Computed values

crystal	space group	theory	theoretical band-gap energy [eV]
H3PS4	Cm, no. 8	r²SCANh	3.74